Calculated properties

a collision-limit estimate on r²SCAN-D4//PBE0-D3(BJ) run on gas-phase reaction Al(NMe2)2(OH) → Al(NMe2)(OH) + NMe2 (remark: not checked against measurements) finished: log10 of an upper bound on the high-pressure rate constant in s⁻¹ at 200 °C = -18.4, log10 of an upper bound on the high-pressure rate constant in s⁻¹ at 300 °C = -11.8, log10 of an upper bound on the high-pressure rate constant in s⁻¹ at 400 °C = -7.2